Simulation summary

## orthorhombic SnIn$_3$Ag$_4$ (space group Pmm2)
r²SCAN results
Im ε$_{inter}$ at ħω = 3 eV: 7.2
Im ε$_{inter}$ at ħω = 5 eV: 2.6

## monoclinic Ag$_2$IrBa$_4$ (space group C2/m)
r²SCAN results
Im ε$_{inter}$ at ħω = 3 eV: 8.4
Im ε$_{inter}$ at ħω = 5 eV: 2.4

## monoclinic BiAu$_5$Pd$_4$ (space group C2/m)
r²SCAN results
Im ε$_{inter}$ at ħω = 0.5 eV: 99
Im ε$_{inter}$ at ħω = 0.75 eV: 72
Im ε$_{inter}$ at ħω = 1 eV: 43
Im ε$_{inter}$ at ħω = 1.25 eV: 35
Im ε$_{inter}$ at ħω = 1.5 eV: 28
Im ε$_{inter}$ at ħω = 2 eV: 18

## Ta5B6 (space group Cmmm)
r²SCAN results
Im ε$_{inter}$ at ħω = 0.5 eV: 72
Im ε$_{inter}$ at ħω = 0.75 eV: 49
Im ε$_{inter}$ at ħω = 1 eV: 35
Im ε$_{inter}$ at ħω = 1.25 eV: 28
Im ε$_{inter}$ at ħω = 1.5 eV: 24
Im ε$_{inter}$ at ħω = 2 eV: 20

## CuAl2-type dichromium boride
r²SCAN results
Im ε$_{inter}$ at ħω = 3 eV: 22
Im ε$_{inter}$ at ħω = 5 eV: 12

## tetragonal ordered SrMg$_{0.5}$Zn$_{1.5}$Pd$_2$ (space group P-4m2)
r²SCAN results
Im ε$_{inter}$ at ħω = 0.5 eV: 71
Im ε$_{inter}$ at ħω = 0.75 eV: 59
Im ε$_{inter}$ at ħω = 1 eV: 45
Im ε$_{inter}$ at ħω = 1.25 eV: 26
Im ε$_{inter}$ at ħω = 1.5 eV: 19
Im ε$_{inter}$ at ħω = 2 eV: 12

## rhombohedral PaK$_2$Te$_3$O$_{12}$ (space group R-3m)
r²SCAN results
Im ε$_{inter}$ at ħω = 3 eV: 1.4
Im ε$_{inter}$ at ħω = 5 eV: 1.9

## Ir2PdZn6 (space group P-31m)
r²SCAN results
Im ε$_{inter}$ at ħω = 3 eV: 7.5
Im ε$_{inter}$ at ħω = 5 eV: 11

## tetragonal Al$_3$MgCa (space group I-4m2)
r²SCAN results
Im ε$_{inter}$ at ħω = 0.5 eV: 17
Im ε$_{inter}$ at ħω = 0.75 eV: 20
Im ε$_{inter}$ at ħω = 1 eV: 30
Im ε$_{inter}$ at ħω = 1.25 eV: 18
Im ε$_{inter}$ at ħω = 1.5 eV: 31
Im ε$_{inter}$ at ħω = 2 eV: 33

## tetragonal SnGa$_2$Pt$_7$ (space group I4/mmm)
r²SCAN results
Im ε$_{inter}$ at ħω = 3 eV: 14
Im ε$_{inter}$ at ħω = 5 eV: 6.2

## cubic CuRh$_2$Sb (space group Fm-3m)
r²SCAN results
Im ε$_{inter}$ at ħω = 0.5 eV: 16
Im ε$_{inter}$ at ħω = 0.75 eV: 24
Im ε$_{inter}$ at ħω = 1 eV: 22
Im ε$_{inter}$ at ħω = 1.25 eV: 24
Im ε$_{inter}$ at ħω = 1.5 eV: 24
Im ε$_{inter}$ at ħω = 2 eV: 14

## Ba2PdAu3 (space group Pmm2)
r²SCAN results
Im ε$_{inter}$ at ħω = 3 eV: 9.7
Im ε$_{inter}$ at ħω = 5 eV: 5.1

## orthorhombic Pt$_5$MgSc$_6$ (space group Immm)
r²SCAN results
Im ε$_{inter}$ at ħω = 0.5 eV: 109
Im ε$_{inter}$ at ħω = 0.75 eV: 66
Im ε$_{inter}$ at ħω = 1 eV: 33
Im ε$_{inter}$ at ħω = 1.25 eV: 20
Im ε$_{inter}$ at ħω = 1.5 eV: 11
Im ε$_{inter}$ at ħω = 2 eV: 8.2

## orthorhombic AlPt$_3$Y$_3$ (space group Cmcm)
r²SCAN results
Im ε$_{inter}$ at ħω = 3 eV: 6.4
Im ε$_{inter}$ at ħω = 5 eV: 7.3

## La5PdIn2 (space group Pbam)
r²SCAN results
Im ε$_{inter}$ at ħω = 0.5 eV: 75
Im ε$_{inter}$ at ħω = 0.75 eV: 57
Im ε$_{inter}$ at ħω = 1 eV: 38
Im ε$_{inter}$ at ħω = 1.25 eV: 30
Im ε$_{inter}$ at ħω = 1.5 eV: 24
Im ε$_{inter}$ at ħω = 2 eV: 17

## Y2Rh4GaGe3 (space group P-4m2)
r²SCAN results
Im ε$_{inter}$ at ħω = 0.5 eV: 70
Im ε$_{inter}$ at ħω = 0.75 eV: 49
Im ε$_{inter}$ at ħω = 1 eV: 35
Im ε$_{inter}$ at ħω = 1.25 eV: 24
Im ε$_{inter}$ at ħω = 1.5 eV: 19
Im ε$_{inter}$ at ħω = 2 eV: 14

## orthorhombic Sc$_4$GeCBi (space group Cmcm)
r²SCAN results
Im ε$_{inter}$ at ħω = 3 eV: 13
Im ε$_{inter}$ at ħω = 5 eV: 8.7

## orthorhombic ordered SrMg$_{0.5}$Zn$_{0.5}$Pd (space group Ibam)
r²SCAN results
Im ε$_{inter}$ at ħω = 3 eV: 7.3
Im ε$_{inter}$ at ħω = 5 eV: 2.5

## monoclinic Y$_8$P$_3$S$_4$ (space group C2/m)
r²SCAN results
Im ε$_{inter}$ at ħω = 0.5 eV: 46
Im ε$_{inter}$ at ħω = 0.75 eV: 39
Im ε$_{inter}$ at ħω = 1 eV: 20
Im ε$_{inter}$ at ħω = 1.25 eV: 16
Im ε$_{inter}$ at ħω = 1.5 eV: 9.6
Im ε$_{inter}$ at ħω = 2 eV: 4.0

## tetragonal Ag$_2$Pd$_5$Mn (space group I4/mmm)
r²SCAN results
Im ε$_{inter}$ at ħω = 0.5 eV: 41
Im ε$_{inter}$ at ħω = 0.75 eV: 36
Im ε$_{inter}$ at ħω = 1 eV: 36
Im ε$_{inter}$ at ħω = 1.25 eV: 29
Im ε$_{inter}$ at ħω = 1.5 eV: 25
Im ε$_{inter}$ at ħω = 2 eV: 19

## Y2Ni2Zn (space group Immm)
r²SCAN results
Im ε$_{inter}$ at ħω = 3 eV: 13
Im ε$_{inter}$ at ħω = 5 eV: 4.7

## Ca2Pd3PtSb4 (space group P-4m2)
r²SCAN results
Im ε$_{inter}$ at ħω = 3 eV: 8.8
Im ε$_{inter}$ at ħω = 5 eV: 7.5

## monoclinic Ni$_2$Mg$_3$Y$_3$ (space group C2/m)
r²SCAN results
Im ε$_{inter}$ at ħω = 3 eV: 9.9
Im ε$_{inter}$ at ħω = 5 eV: 5.2

## MgCu8In3 (space group P3m1)
r²SCAN results
Im ε$_{inter}$ at ħω = 3 eV: 11
Im ε$_{inter}$ at ħω = 5 eV: 5.5

## orthorhombic Ag$_2$RuLa$_5$ (space group Pbam)
r²SCAN results
Im ε$_{inter}$ at ħω = 3 eV: 11
Im ε$_{inter}$ at ħω = 5 eV: 5.3

## tetragonal Nb$_2$Ra$_3$S$_7$ (space group I4/mmm)
r²SCAN+rVV10 results
Im ε$_{inter}$ at ħω = 3 eV: 9.6
Im ε$_{inter}$ at ħω = 5 eV: 4.3

## NbPd7 (space group I4/mmm)
r²SCAN results
Im ε$_{inter}$ at ħω = 3 eV: 18
Im ε$_{inter}$ at ħω = 5 eV: 6.1

## monoclinic AuAgCu$_2$Pd (space group C2/m)
r²SCAN results
Im ε$_{inter}$ at ħω = 0.5 eV: 57
Im ε$_{inter}$ at ħω = 0.75 eV: 18
Im ε$_{inter}$ at ħω = 1 eV: 9.2
Im ε$_{inter}$ at ħω = 1.25 eV: 10
Im ε$_{inter}$ at ħω = 1.5 eV: 13
Im ε$_{inter}$ at ħω = 2 eV: 12

## rock-salt ThN (space group Fm-3m)
r²SCAN results
Im ε$_{inter}$ at ħω = 0.5 eV: 0.00
Im ε$_{inter}$ at ħω = 0.75 eV: 0.00
Im ε$_{inter}$ at ħω = 1 eV: 0.00
Im ε$_{inter}$ at ħω = 1.25 eV: 0.63
Im ε$_{inter}$ at ħω = 1.5 eV: 7.9
Im ε$_{inter}$ at ħω = 2 eV: 4.0

## tetragonal AuRh$_4$Sc$_5$ (space group P4/mmm)
r²SCAN results
Im ε$_{inter}$ at ħω = 3 eV: 6.2
Im ε$_{inter}$ at ħω = 5 eV: 12

## rhombohedral YLaTe$_2$ (space group R-3m)
r²SCAN+rVV10 results
Im ε$_{inter}$ at ħω = 0.5 eV: 8.6
Im ε$_{inter}$ at ħω = 0.75 eV: 3.0
Im ε$_{inter}$ at ħω = 1 eV: 2.4
Im ε$_{inter}$ at ħω = 1.25 eV: 2.3
Im ε$_{inter}$ at ħω = 1.5 eV: 2.8
Im ε$_{inter}$ at ħω = 2 eV: 3.3

## Rh3B (space group Cmcm)
r²SCAN results
Im ε$_{inter}$ at ħω = 3 eV: 14
Im ε$_{inter}$ at ħω = 5 eV: 7.5